| Formula | Space group | Theory | Main component Vzz of the EFG tensor at Ag [×10²¹ V/m²] | (Vxx − Vyy)/Vzz at the Ag site | Main component Vzz of the EFG tensor at In [×10²¹ V/m²] | (Vxx − Vyy)/Vzz at the In site | Modulus of the indium nuclear quadrupole coupling e²Qq/h [MHz] | Highest-frequency In NQR line [MHz] |
|---|---|---|---|---|---|---|---|---|
| AgHg2InTe4 | I-42m | r²SCAN+rVV10 | 1.30 | 0.00 | 0.26 | 0.00 | 4.86 | 0.810 |